First-principles data

| Formula | Symmetry | Method | Remark | ΔE_f [eV per atom] |
|---|---|---|---|---|
| MgScZr | I4mm, tetragonal | DFT-PBEsol | - | -0.04 |
| Si2Se3 | P-31m, trigonal | DFT-HSE06 | doubtful: it includes the strain energy of another functional's geometry | -0.23 |